Calculated properties

[r2SCAN] LiPbF5 in C2/c: net magnetization = 0.00 μB per atom
[r2SCAN] Ba2CoNi4Si4 in C2/m: formation energy from the elements = -0.51 eV atom⁻¹
[r2SCAN] BaCo2Ge2 (001) surface in I4/mmm: surface energy γ = 0.82 J m⁻²
[r2SCAN+U] Ni2HfO4 in Fd-3m: net magnetization = 0.57 μB per atom